Q: What does DFT (PBEsol) give for Al2BaO6Zr (R32, no. 155)?
A: The volume is 11 Å³ per atom.

Task: estimate the OFR2 result for CdKS4SnTl (I222, no. 23).
Answer: calculated band gap 2.4 eV